Relaxed structures from a DFT study of these cases:
- a Ga dangling bond (backed by two As and one O) with added SH near the interface of Al2O3 on cation-terminated In0.5Ga0.5As(001)
- a Ga dangling bond (backed by two As and one O) near the interface of Al2O3 on cation-terminated In0.5Ga0.5As(001)

They can include metastable forms and reference structures, such as a clean host or a free molecule. Learned potentials proposed many of the starting structures, and made any amorphous part.

A periodic cell (Al58As48Ga28H2In28O98S), relaxed in r2SCAN:
263
Lattice="11.849 0 0 0 11.7451 0 0.4268 0.5867 31.418" pbc="T T T"
In 6.545 5.624 0.026
In 0.474 0.115 0.06
Ga 9.114 3.133 0.106
O 7.884 10.591 0.13
Ga 2.675 3.313 0.244
In 11.446 6.602 0.278
In 6.145 0.065 0.451
Ga 8.987 9.276 0.849
Ga 2.924 9.178 0.863
As 4.391 4.751 1.515
As 7.656 1.816 1.657
As 10.266 4.717 1.667
As 7.542 7.474 1.747
As 1.686 1.675 1.827
As 1.558 7.478 1.832
As 10.556 10.788 1.883
As 4.435 10.643 2.009
In 0.057 3.225 3.126
In 5.928 3.275 3.074
Ga 9.027 0.373 3.223
Ga 3.113 6.092 3.19
Ga 8.89 6.083 3.246
In 6.008 8.971 3.283
In 0.087 9.124 3.315
Ga 3.012 0.358 3.396
As 1.693 4.649 4.635
As 7.64 10.553 4.624
As 4.463 1.813 4.717
As 10.31 1.851 4.713
As 7.52 4.641 4.688
As 4.338 7.605 4.73
As 10.299 7.586 4.674
As 1.687 10.56 4.79
In 6.036 0.258 6.129
In 0.095 6.14 6.114
Ga 8.959 9.088 6.13
In 11.888 0.321 6.161
Ga 3.04 3.231 6.158
Ga 8.917 3.242 6.178
In 5.976 6.147 6.168
Ga 3.026 9.093 6.224
As 7.584 1.747 7.639
As 1.665 1.772 7.623
As 4.378 4.69 7.642
As 10.311 4.707 7.607
As 1.644 7.616 7.64
As 7.578 7.645 7.611
As 4.413 10.575 7.63
As 10.301 10.563 7.611
Ga 3.025 0.293 9.079
Ga 8.95 0.28 9.091
In 5.983 3.223 9.104
In 11.891 3.228 9.085
Ga 3.014 6.153 9.089
Ga 8.955 6.181 9.067
In 5.978 9.092 9.105
In 11.882 9.094 9.091
As 1.617 4.725 10.546
As 7.591 4.726 10.546
As 1.633 10.578 10.536
As 10.312 1.748 10.565
As 4.375 1.759 10.56
As 4.384 7.598 10.559
As 10.307 7.612 10.574
As 7.582 10.561 10.556
In 6.016 0.318 12.018
Ga 2.975 3.245 11.969
Ga 8.961 3.262 12.002
Ga 2.972 9.063 11.96
Ga 8.921 9.072 12.012
In 11.906 0.288 12.055
In 6.005 6.17 12.064
In 11.905 6.168 12.085
As 4.331 4.692 13.444
As 4.356 10.531 13.351
As 1.62 1.841 13.48
As 7.595 1.839 13.472
As 10.327 4.668 13.549
As 1.632 7.677 13.545
As 10.267 10.533 13.466
As 7.604 7.63 13.559
Ga 3.031 0.287 14.751
Ga 8.956 0.327 14.882
In 5.853 3.187 14.921
Ga 2.999 6.138 14.943
In 5.939 9.171 14.899
Ga 8.979 6.122 15.036
In 11.759 9.049 15.021
In 11.917 3.257 15.11
As 1.573 10.708 16.21
As 4.461 1.484 16.332
As 7.426 10.803 16.302
As 7.498 4.587 16.395
As 4.463 7.577 16.37
As 10.363 1.598 16.489
As 1.727 4.743 16.524
As 10.349 7.511 16.627
Ga 2.829 9.015 17.402
Ga 8.736 9.152 17.477
Ga 3.063 2.947 17.634
Ga 8.733 2.878 17.792
In 6.381 6.475 17.801
In 0.441 0.501 18.036
O 1.481 7.938 18.157
In 6.081 0.421 18.282
In 0.305 6.145 18.329
O 7.37 8.187 18.376
O 1.638 2.137 18.61
O 7.88 1.577 18.896
O 4.356 3.326 18.949
S 9.771 4.587 18.927
O 2.8 9.986 19.08
O 8.761 10.181 19.121
O 3.487 6.047 19.509
O 4.338 0.694 19.59
H 10.597 3.747 19.578
Al 1.353 8.92 19.596
O 5.734 10.251 19.67
O 0.899 4.648 19.832
Al 4.652 4.828 19.789
O 6.152 5.81 19.793
Al 7.234 9.311 19.757
O 11.513 9.332 19.843
O 11.696 11.767 19.959
Al 1.239 2.963 20.115
Al 10.22 10.647 20.124
Al 4.04 10.77 20.122
O 11.829 6.963 20.496
Al 4.423 2.232 20.582
Al 8.069 1.487 20.732
O 11.513 2.53 20.822
O 6.325 2.191 20.887
Al 3.189 6.819 20.992
O 2.305 8.298 20.956
O 9.624 0.504 21.102
O 2.678 2.906 21.13
O 7.245 8.217 21.189
Al 0.559 5.539 21.291
Al 11.031 8.349 21.349
O 4.825 4.019 21.379
Al 6.271 6.707 21.357
O 9.622 9.565 21.427
O 8.622 3.085 21.523
Al 11.465 0.852 21.633
O 3.214 10.613 21.783
Al 6.758 3.682 21.907
O 7.401 11.914 21.898
Al 10.344 3.306 21.985
O 2.228 5.683 22.029
O 4.631 6.944 21.995
O 4.367 1.168 22.167
O 11.045 4.918 22.261
O 1.293 0.928 22.381
O 6.993 5.43 22.358
Al 3.144 4.076 22.455
O 9.929 7.398 22.477
Al 8.526 8.561 22.499
O 0.377 9.047 22.528
Al 2.195 9.241 22.467
Al 6.045 1.067 22.603
Al 9.026 11.481 22.795
Al 2.919 12.101 22.808
O 10.907 11.44 23.025
O 11.066 2.31 23.253
O 6.569 2.681 23.352
Al 10.336 6.042 23.497
O 1.656 3.748 23.608
O 2.933 8.105 23.639
O 4.226 4.748 23.703
O 8.584 9.963 23.678
Al 1.1 2.055 23.796
Al 3.85 6.556 23.793
O 7.637 7.68 23.831
Al 11.85 10.225 23.82
O 8.885 1.158 23.944
Al 7.344 5.974 24.037
O 1.834 10.335 24.067
O 9.014 5.162 24.234
O 2.848 1.294 24.346
O 11.81 6.371 24.445
O 6.227 12.188 24.368
Al 7.379 1.767 24.599
Al 1.231 5.104 24.733
O 5.308 6.791 24.757
Al 10.36 1.659 24.899
Al 8.207 8.931 25.1
Al 2.448 8.985 25.1
O 12.14 1.432 25.232
O 11.06 9.551 25.238
Al 5.091 4.683 25.255
O 6.858 4.786 25.252
O 2.68 5.93 25.257
O 6.387 9.532 25.396
O 9.511 7.552 25.549
Al 8.586 4.128 25.712
Al 11.449 7.769 25.71
O 10.282 3.341 25.779
Al 6.114 11.216 25.848
Al 3.737 1.473 25.877
Al 5.429 8.148 25.904
O 4.671 3.039 25.966
O 7.871 2.509 26.068
O 1.288 8.314 26.216
O 3.767 8.76 26.228
O 1.074 4.298 26.312
O 9.787 12.23 26.272
O 4.61 11.806 26.529
O 8.626 9.687 26.697
Al 10.32 10.495 26.702
Al 0.78 1.038 26.845
O 4.575 5.362 26.925
Al 2.661 5.102 27.024
O 2.434 1.492 27.117
Al 11.457 3.656 27.09
Al 9.416 6.643 27.057
O 11.18 6.566 27.055
O 6.605 7.465 27.092
O 12.134 11.165 27.069
O 6.981 12.039 27.202
O 8.776 5.026 27.257
Al 8.494 1.26 27.364
Al 2.634 8.094 27.604
Al 4.899 3.659 27.739
O 11.585 2.059 27.87
O 1.954 6.448 27.987
Al 7.658 8.825 28.037
Al 5.635 6.327 28.143
O 3.143 3.806 28.213
O 10.849 9.442 28.215
Al 5.445 12.098 28.349
O 4.197 7.558 28.419
O 6.085 9.705 28.446
O 4.95 2.085 28.468
O 8.851 2.65 28.539
O 6.314 4.604 28.48
Al 12.144 6.199 28.454
O 8.894 7.451 28.468
Al 12.236 10.41 28.629
Al 8.058 4.207 28.723
O 11.777 4.488 28.686
O 1.984 9.518 28.697
Al 3.115 1.952 28.756
O 9.258 12.033 28.816
O 3.739 11.896 29.138
Al 10.569 1.414 29.223
Al 5.22 8.564 29.441
Al 10.016 8.464 29.464
O 8.46 9.489 29.524
O 11.46 7.176 29.684
O 11.764 11.77 29.722
O 6.213 7.111 29.756
Al 3.048 10.472 29.765
Al 8.092 11.147 29.786
O 6.54 12.023 29.828
O 1.748 2.128 29.914
Al 0.66 3.53 30.02
O 8.354 4.742 30.437
O 10.913 2.673 30.572
O 4.203 9.382 30.594
H 4.146 3.248 30.699
O 1.505 4.652 31.065
O 10.473 8.805 31.186
O 2.154 10.783 31.246

A periodic cell (Al58As48Ga28H2In28O98S), relaxed in r2SCAN:
263
Lattice="11.849 0 0 0 11.7451 0 0.4268 0.5867 31.418" pbc="T T T"
In 6.547 5.626 0.023
In 0.478 0.113 0.061
Ga 9.115 3.132 0.104
O 7.891 10.593 0.131
Ga 2.677 3.312 0.244
In 11.447 6.605 0.277
In 6.15 0.065 0.453
Ga 2.929 9.176 0.865
Ga 8.992 9.277 0.852
As 4.396 4.749 1.516
As 7.663 1.815 1.659
As 10.272 4.716 1.666
As 7.548 7.473 1.748
As 1.693 1.673 1.829
As 1.564 7.475 1.833
As 10.562 10.786 1.887
As 4.441 10.641 2.01
In 0.065 3.226 3.125
In 5.936 3.276 3.075
Ga 9.035 0.374 3.226
Ga 3.121 6.091 3.192
Ga 8.899 6.083 3.245
In 6.017 8.971 3.286
In 0.097 9.123 3.318
Ga 3.021 0.358 3.397
As 1.703 4.648 4.636
As 7.65 10.552 4.627
As 4.474 1.812 4.719
As 10.32 1.852 4.717
As 7.531 4.641 4.69
As 4.348 7.605 4.734
As 10.309 7.584 4.676
As 1.699 10.559 4.793
In 6.048 0.259 6.133
In 0.108 6.14 6.118
Ga 8.972 9.088 6.132
In 11.901 0.322 6.162
Ga 3.051 3.231 6.159
Ga 8.929 3.244 6.182
In 5.989 6.147 6.17
Ga 3.039 9.095 6.228
As 7.598 1.747 7.644
As 1.679 1.771 7.626
As 4.393 4.689 7.643
As 10.325 4.708 7.613
As 1.659 7.618 7.643
As 7.593 7.644 7.614
As 4.427 10.576 7.637
As 10.315 10.563 7.613
Ga 3.04 0.296 9.086
Ga 8.966 0.28 9.094
In 5.996 3.223 9.108
In 11.905 3.225 9.089
Ga 3.032 6.155 9.09
Ga 8.973 6.185 9.074
In 5.996 9.093 9.109
In 11.899 9.097 9.095
As 1.634 4.727 10.543
As 7.611 4.723 10.546
As 1.649 10.58 10.543
As 10.331 1.741 10.57
As 4.39 1.762 10.57
As 4.403 7.597 10.563
As 10.324 7.621 10.584
As 7.602 10.56 10.562
In 6.032 0.313 12.022
Ga 2.988 3.254 11.972
Ga 8.978 3.256 12.002
Ga 2.992 9.066 11.963
Ga 8.945 9.086 12.031
In 11.92 0.281 12.07
In 6.033 6.172 12.065
In 11.928 6.17 12.083
As 4.354 4.699 13.442
As 4.374 10.529 13.36
As 1.632 1.85 13.485
As 7.616 1.831 13.473
As 10.345 4.67 13.54
As 1.653 7.678 13.546
As 10.289 10.54 13.509
As 7.629 7.632 13.564
Ga 3.044 0.293 14.747
Ga 8.978 0.353 14.92
In 5.872 3.183 14.91
Ga 3.044 6.165 14.94
In 5.965 9.168 14.905
Ga 9.005 6.119 15.034
In 11.787 9.028 15.047
In 11.916 3.258 15.112
As 1.582 10.726 16.211
As 4.489 1.471 16.325
As 7.462 10.786 16.312
As 7.531 4.563 16.376
As 4.5 7.583 16.396
As 1.778 4.726 16.489
As 10.355 1.66 16.551
As 10.398 7.46 16.664
Ga 2.895 9.08 17.4
Ga 8.773 9.125 17.487
Ga 3.082 2.919 17.626
In 6.443 6.44 17.798
Ga 8.726 2.915 17.921
In 0.422 0.509 18.037
H 9.684 5.384 18.201
O 1.536 8.018 18.152
In 6.098 0.398 18.28
In 0.569 6.172 18.362
O 7.393 8.173 18.375
O 1.648 2.126 18.594
O 7.873 1.544 18.919
O 4.351 3.339 18.941
O 2.832 10.043 19.085
O 8.774 10.17 19.119
S 9.406 4.62 19.278
O 3.372 6.03 19.518
O 4.367 0.706 19.594
Al 1.383 9 19.593
O 5.753 10.252 19.673
O 0.86 4.623 19.816
Al 4.59 4.848 19.785
O 6.063 5.857 19.781
Al 7.248 9.298 19.755
O 11.526 9.322 19.835
O 11.704 11.747 19.965
Al 1.211 2.943 20.095
Al 10.225 10.632 20.129
Al 4.071 10.791 20.145
O 11.853 6.948 20.489
Al 4.42 2.248 20.579
Al 8.058 1.467 20.749
O 11.514 2.491 20.815
O 6.319 2.202 20.897
O 2.309 8.331 20.948
Al 3.143 6.825 21.008
O 9.616 0.479 21.107
O 2.658 2.907 21.114
O 7.239 8.21 21.189
Al 0.529 5.508 21.283
Al 11.049 8.33 21.339
O 4.8 4.028 21.369
Al 6.244 6.713 21.353
O 9.631 9.533 21.413
O 8.62 3.063 21.527
Al 11.465 0.84 21.639
O 3.235 10.618 21.8
Al 10.355 3.289 21.939
Al 6.749 3.685 21.908
O 7.387 11.914 21.913
O 2.193 5.674 22.034
O 4.601 6.934 21.99
O 4.357 1.187 22.169
O 11.04 4.897 22.274
O 6.976 5.433 22.349
O 1.293 0.911 22.39
Al 3.125 4.071 22.449
O 9.94 7.381 22.471
Al 8.536 8.544 22.492
O 0.38 9.046 22.525
Al 2.198 9.25 22.474
Al 6.033 1.078 22.612
Al 9.02 11.481 22.805
Al 2.922 12.106 22.816
O 10.901 11.431 23.031
O 11.058 2.301 23.242
O 6.563 2.69 23.359
Al 10.33 6.026 23.499
O 1.652 3.737 23.611
O 2.925 8.098 23.637
O 4.214 4.741 23.701
O 8.588 9.954 23.669
Al 1.088 2.05 23.793
Al 3.842 6.549 23.797
O 7.64 7.677 23.827
Al 11.846 10.216 23.82
O 8.875 1.156 23.951
Al 7.325 5.974 24.036
O 1.83 10.326 24.074
O 8.998 5.164 24.237
O 2.845 1.285 24.356
O 6.213 12.195 24.376
O 11.801 6.362 24.45
Al 7.371 1.77 24.605
Al 1.226 5.098 24.73
O 5.311 6.794 24.742
Al 10.355 1.663 24.894
Al 8.208 8.928 25.095
Al 2.442 8.974 25.102
O 12.133 1.436 25.234
O 6.846 4.781 25.25
O 11.057 9.545 25.24
Al 5.083 4.661 25.251
O 2.675 5.928 25.255
O 6.386 9.532 25.39
O 9.506 7.551 25.553
Al 8.578 4.13 25.71
Al 11.443 7.762 25.711
O 10.277 3.343 25.778
Al 3.734 1.461 25.884
Al 5.428 8.146 25.895
Al 6.112 11.214 25.852
O 4.668 3.026 25.969
O 7.867 2.511 26.073
O 1.283 8.307 26.22
O 3.765 8.749 26.226
O 1.071 4.294 26.312
O 9.785 12.231 26.272
O 4.608 11.797 26.538
O 8.622 9.687 26.694
Al 10.318 10.494 26.7
Al 0.776 1.037 26.844
O 4.57 5.355 26.917
Al 2.656 5.097 27.024
O 2.431 1.484 27.122
Al 11.454 3.654 27.09
Al 9.409 6.64 27.058
O 11.173 6.561 27.058
O 6.6 7.463 27.088
O 12.131 11.163 27.067
O 6.98 12.038 27.204
O 8.765 5.026 27.258
Al 8.494 1.261 27.365
Al 2.632 8.087 27.605
Al 4.895 3.654 27.74
O 11.583 2.058 27.871
O 1.951 6.442 27.988
Al 7.655 8.826 28.034
Al 5.631 6.324 28.138
O 3.14 3.801 28.213
O 10.846 9.442 28.215
O 4.193 7.552 28.421
O 6.08 9.704 28.443
Al 5.444 12.092 28.352
O 4.948 2.081 28.471
O 8.846 2.65 28.542
O 6.307 4.603 28.48
Al 12.14 6.196 28.455
O 8.889 7.451 28.469
Al 12.235 10.407 28.627
Al 8.052 4.205 28.724
O 11.776 4.485 28.687
O 1.983 9.514 28.697
Al 3.113 1.946 28.759
O 9.26 12.033 28.818
O 3.738 11.892 29.145
Al 10.573 1.41 29.225
Al 5.218 8.56 29.439
Al 10.013 8.464 29.463
O 8.456 9.489 29.523
O 11.457 7.175 29.684
O 11.767 11.767 29.723
O 6.213 7.109 29.752
Al 3.046 10.467 29.767
Al 8.095 11.148 29.788
O 6.541 12.019 29.831
O 1.748 2.125 29.918
Al 0.661 3.528 30.021
O 8.353 4.742 30.437
O 10.914 2.671 30.574
O 4.203 9.378 30.594
H 4.149 3.25 30.698
O 1.506 4.649 31.067
O 10.474 8.807 31.185
O 2.155 10.778 31.25

A periodic cell (Al58As48Ga28H2In28O98S), relaxed in r2SCAN:
263
Lattice="11.849 0 0 0 11.7451 0 0.4268 0.5867 31.418" pbc="T T T"
In 6.549 5.623 0.026
In 0.474 0.116 0.055
Ga 9.118 3.133 0.106
O 7.891 10.594 0.126
Ga 2.676 3.315 0.243
In 11.451 6.603 0.276
In 6.151 0.065 0.45
Ga 8.992 9.277 0.846
Ga 2.927 9.179 0.862
As 4.394 4.751 1.517
As 7.661 1.817 1.659
As 10.271 4.718 1.667
As 7.547 7.475 1.746
As 1.689 1.674 1.826
As 1.562 7.478 1.833
As 10.559 10.788 1.883
As 4.439 10.644 2.008
In 0.063 3.227 3.126
In 5.934 3.277 3.076
Ga 9.032 0.374 3.225
Ga 3.118 6.094 3.192
Ga 8.895 6.086 3.246
In 6.013 8.973 3.284
In 0.093 9.125 3.316
Ga 3.017 0.36 3.395
As 1.698 4.651 4.637
As 7.644 10.555 4.627
As 4.468 1.814 4.719
As 10.315 1.853 4.716
As 7.526 4.644 4.692
As 4.343 7.608 4.733
As 10.304 7.588 4.676
As 1.693 10.562 4.793
In 6.041 0.261 6.133
In 0.1 6.142 6.118
Ga 8.964 9.091 6.133
In 11.894 0.324 6.164
Ga 3.045 3.233 6.16
Ga 8.925 3.245 6.182
In 5.981 6.15 6.171
Ga 3.032 9.097 6.228
As 7.59 1.749 7.644
As 1.671 1.774 7.628
As 4.384 4.693 7.646
As 10.318 4.71 7.614
As 1.65 7.619 7.645
As 7.583 7.648 7.615
As 4.419 10.578 7.637
As 10.307 10.566 7.615
Ga 3.032 0.297 9.085
Ga 8.957 0.282 9.097
In 5.991 3.228 9.108
In 11.9 3.231 9.092
Ga 3.019 6.155 9.095
Ga 8.96 6.185 9.073
In 5.986 9.097 9.111
In 11.888 9.097 9.095
As 1.638 10.582 10.542
As 4.383 1.765 10.565
As 10.318 1.751 10.571
As 1.626 4.728 10.557
As 7.598 4.729 10.553
As 4.391 7.6 10.565
As 10.311 7.62 10.582
As 7.589 10.565 10.567
In 6.023 0.327 12.025
Ga 2.987 3.249 11.979
Ga 8.968 3.265 12.009
Ga 2.978 9.066 11.964
Ga 8.929 9.079 12.028
In 11.91 0.29 12.063
In 6.012 6.174 12.071
In 11.905 6.17 12.09
As 4.361 10.539 13.352
As 1.627 1.844 13.485
As 7.604 1.844 13.483
As 4.349 4.691 13.459
As 1.633 7.681 13.547
As 10.271 10.545 13.488
As 10.329 4.671 13.56
As 7.614 7.628 13.572
Ga 3.037 0.292 14.757
Ga 8.965 0.346 14.908
In 5.882 3.199 14.947
Ga 2.996 6.137 14.938
In 5.956 9.188 14.893
In 11.765 9.049 15.032
In 11.93 3.264 15.114
Ga 8.983 6.118 15.059
As 1.572 10.718 16.215
As 4.475 1.486 16.331
As 4.453 7.602 16.346
As 7.437 10.805 16.317
As 10.377 1.625 16.52
As 7.515 4.592 16.45
As 1.738 4.747 16.529
As 10.358 7.505 16.641
Ga 2.827 9.028 17.404
Ga 8.741 9.145 17.488
Ga 3.077 2.945 17.634
In 6.326 6.499 17.795
Ga 8.765 2.892 17.858
In 0.445 0.499 18.054
O 1.49 7.94 18.159
In 6.083 0.423 18.29
In 0.32 6.148 18.34
O 7.374 8.175 18.385
O 1.654 2.132 18.601
O 7.884 1.577 18.912
O 4.367 3.321 18.951
S 9.874 4.528 19.1
H 8.835 5.38 19.106
O 2.8 9.989 19.084
O 8.763 10.173 19.13
O 3.532 6.058 19.498
O 4.34 0.688 19.59
Al 1.355 8.922 19.598
O 5.735 10.243 19.674
O 0.94 4.652 19.819
Al 4.675 4.818 19.792
O 6.185 5.795 19.794
Al 7.236 9.306 19.763
O 11.511 9.318 19.84
O 11.701 11.749 19.971
Al 1.24 2.962 20.101
Al 10.224 10.641 20.133
Al 4.043 10.766 20.128
O 11.831 6.953 20.496
Al 4.419 2.223 20.588
Al 8.063 1.476 20.746
O 11.528 2.508 20.79
O 6.317 2.177 20.896
Al 3.2 6.814 20.984
O 2.308 8.289 20.952
O 9.622 0.497 21.105
O 2.68 2.9 21.127
O 7.252 8.209 21.191
Al 0.569 5.526 21.282
O 4.83 4.015 21.382
Al 6.277 6.701 21.363
Al 11.036 8.34 21.351
O 9.628 9.556 21.432
O 8.602 3.075 21.534
Al 11.465 0.86 21.642
O 3.217 10.601 21.785
Al 10.351 3.311 21.9
Al 6.757 3.67 21.919
O 7.397 11.902 21.905
O 2.239 5.678 22.017
O 4.638 6.941 21.994
O 4.362 1.153 22.17
O 11.062 4.908 22.26
O 1.297 0.915 22.383
O 6.997 5.423 22.362
Al 3.147 4.072 22.451
O 9.929 7.384 22.472
Al 8.532 8.555 22.504
O 0.381 9.042 22.527
Al 2.199 9.231 22.464
Al 6.04 1.056 22.609
Al 9.026 11.477 22.8
Al 2.916 12.085 22.819
O 10.906 11.437 23.031
O 11.058 2.305 23.207
O 6.554 2.673 23.362
Al 10.344 6.026 23.489
O 1.658 3.749 23.602
O 2.935 8.098 23.637
O 4.228 4.743 23.702
O 8.587 9.958 23.681
Al 1.098 2.058 23.78
Al 3.853 6.55 23.792
O 7.638 7.679 23.832
Al 11.854 10.222 23.818
O 8.878 1.157 23.941
Al 7.346 5.973 24.041
O 1.84 10.332 24.064
O 9.015 5.168 24.239
O 2.848 1.29 24.349
O 11.811 6.368 24.443
O 6.225 12.18 24.374
Al 7.375 1.762 24.603
Al 1.232 5.102 24.73
O 5.311 6.788 24.755
Al 10.359 1.665 24.873
Al 8.208 8.929 25.103
Al 2.45 8.98 25.098
O 12.136 1.443 25.216
O 11.063 9.548 25.235
Al 5.094 4.675 25.254
O 6.859 4.782 25.252
O 2.682 5.927 25.254
O 6.388 9.528 25.398
O 9.51 7.556 25.555
Al 8.589 4.127 25.708
Al 11.448 7.768 25.708
O 10.284 3.341 25.765
Al 3.738 1.469 25.877
Al 5.431 8.143 25.904
Al 6.114 11.21 25.854
O 4.673 3.034 25.967
O 7.873 2.509 26.069
O 1.29 8.311 26.213
O 3.769 8.756 26.226
O 1.075 4.297 26.309
O 9.791 12.232 26.261
O 4.611 11.804 26.534
O 8.626 9.69 26.698
Al 10.322 10.497 26.695
Al 0.777 1.043 26.831
O 4.577 5.359 26.923
Al 2.662 5.1 27.021
O 2.432 1.49 27.114
Al 11.455 3.657 27.083
Al 9.417 6.64 27.058
O 11.181 6.563 27.053
O 6.609 7.461 27.092
O 12.136 11.168 27.059
O 6.982 12.04 27.203
O 8.781 5.021 27.257
Al 8.5 1.257 27.357
Al 2.636 8.092 27.602
Al 4.9 3.658 27.739
O 11.585 2.061 27.862
O 1.956 6.446 27.985
Al 7.662 8.824 28.037
Al 5.638 6.324 28.142
O 3.143 3.804 28.211
O 10.853 9.444 28.211
O 4.199 7.557 28.417
O 6.089 9.702 28.448
Al 5.446 12.1 28.35
O 4.949 2.086 28.47
O 8.861 2.647 28.538
O 6.317 4.601 28.478
Al 12.146 6.198 28.451
O 8.898 7.45 28.469
Al 0.39 10.415 28.621
Al 8.062 4.202 28.722
O 11.778 4.487 28.682
O 1.986 9.52 28.693
Al 3.113 1.95 28.752
O 9.262 12.03 28.809
O 3.739 11.896 29.139
Al 10.568 1.419 29.216
Al 5.221 8.562 29.441
Al 10.022 8.466 29.462
O 8.465 9.488 29.524
O 11.465 7.177 29.682
O 11.766 11.773 29.716
O 6.214 7.107 29.756
Al 3.049 10.471 29.764
Al 8.096 11.147 29.782
O 6.543 12.023 29.827
O 1.75 2.129 29.914
Al 0.662 3.531 30.017
O 8.357 4.739 30.436
O 10.915 2.674 30.57
O 4.203 9.381 30.592
H 4.15 3.256 30.698
O 1.505 4.653 31.064
O 10.479 8.806 31.185
O 2.155 10.783 31.246
